Simulation summary

We ran scalar-relativistic Hartree-Fock on the Re–Re pair (neutral atoms, isolated) (lowest state found, E(AB) − E(A) − E(B)) (remark: not checked against measurements; lacks spin-orbit coupling, which matters here) and found that its interaction energy ΔE_int at 1.8 Å is 7.867 eV and its interaction energy ΔE_int at 2 Å is 4.241 eV.
We ran scalar-relativistic Hartree-Fock on the chlorine–molybdenum neutral-atom pair in isolation (lowest state found, E(AB) − E(A) − E(B)) (remark: not checked against measurements) and found that its interaction energy ΔE_int at 1.2 Å is 52.06 eV, its interaction energy ΔE_int at 1.3 Å is 34.47 eV, its interaction energy ΔE_int at 1.4 Å is 22.77 eV, its interaction energy ΔE_int at 1.5 Å is 14.65 eV, its interaction energy ΔE_int at 1.6 Å is 8.905 eV and its interaction energy ΔE_int at 1.8 Å is 2.053 eV.
We ran scalar-relativistic r²SCAN on an isolated pair of neutral Br and Cs atoms (lowest electronic state found, relative to the separate atoms) (remark: not checked against measurements) and found that its interaction energy ΔE_int at 0.3 Å is 11142.7 eV, its interaction energy ΔE_int at 0.35 Å is 7601.6 eV, its interaction energy ΔE_int at 0.4 Å is 5240.8 eV, its interaction energy ΔE_int at 0.45 Å is 3712.3 eV, its interaction energy ΔE_int at 0.5 Å is 2726.7 eV and its interaction energy ΔE_int at 0.6 Å is 1581.0 eV.
When the niobium–gold neutral-atom pair in isolation (lowest state found, E(AB) − E(A) − E(B)) is calculated with scalar-relativistic r²SCAN (remark: not checked against measurements), the interaction energy ΔE_int at 0.8 Å is 693.8 eV, the interaction energy ΔE_int at 0.9 Å is 416.7 eV, the interaction energy ΔE_int at 1 Å is 255.0 eV, the interaction energy ΔE_int at 1.1 Å is 158.8 eV, the interaction energy ΔE_int at 1.2 Å is 100.1 eV and the interaction energy ΔE_int at 1.3 Å is 63.52 eV.